## amorphous InGaZnO4, O atom (neighbours Ga at 1.84 Å (which has 3 O), Ga at 1.84 Å (4 O), In at 2.27 Å (5 O); 2.92 Å from the defect) at an O vacancy (charge +1; the missing O was bonded to 1 In, 2 Ga and 1 Zn; nearest metals Ga at 2.0 Å, In at 2.4 Å, Ga at 2.5 Å, Ga at 2.8 Å and Zn at 2.9 Å)
LAK on r²SCAN geometries results
remark: a learned potential made the glass; it may ionize in a larger cell; this form is never the stable one in HSE06
net s spin on the atom (in its PAW sphere): 0.007 electrons
net p spin on the atom (in its PAW sphere): 0.051 electrons

## 2,2,6,6-tetramethyl-3,5-heptanedione (enol) adsorbed on amorphous SiO2 with 4.1 F per nm², coverage 0.69 × 10¹⁴ cm⁻², molecular state
r²SCAN+rVV10 results
remark: one small patch, and a learned potential made the glass; the surface is metastable, as it has a lower form
deformation energy of the surface: 0.04 eV
deformation energy of the adsorbate: 0.01 eV
interaction energy of the deformed adsorbate and surface: -0.84 eV
nonlocal dispersion term of the adsorption energy: -0.53 eV